* YAuZnAl2 (space group I4mm), on the lattice of YCuZnAl2: PBEsol resistivity ρ at 300 K 13.4 uOhm cm
* rhombohedral SrNiSi2 (space group R3m): PBEsol resistivity ρ at 300 K 28.5 uOhm cm
* tetragonal CaLu2Au3 (space group P4/mmm): PBEsol resistivity ρ at 300 K 17.0 uOhm cm
* tetragonal Hf4CN3 (space group P4/mmm): r2SCAN resistivity ρ at 300 K 16.7 uOhm cm
* hexagonal ZrCuSn (space group P-6m2), in the ZrCuGa lattice: PBEsol resistivity ρ at 300 K 96.1 uOhm cm
* trigonal BaSi2 (space group P-3m1), +5.4% shear strain between [0001] and [1-100]: PBEsol resistivity ρ at 300 K 28.2 uOhm cm
* rhombohedral SrCu3 (space group R-3m): PBEsol resistivity ρ at 300 K 10.0 uOhm cm
* tetragonal Sc2Zn (space group I4/mmm): r2SCAN resistivity ρ at 300 K 68.4 uOhm cm
* LaOs2Si2 (space group I4/mmm): r2SCAN resistivity ρ at 300 K 18.8 uOhm cm
* trigonal SrAl2SiSn (space group P3m1): PBEsol resistivity ρ at 300 K 64.4 uOhm cm
* tetragonal BaRhSi3 (space group I4mm): PBEsol resistivity ρ at 300 K 22.9 uOhm cm
* hexagonal Sr2Si3Al (space group P-6m2): r2SCAN resistivity ρ at 300 K 46.8 uOhm cm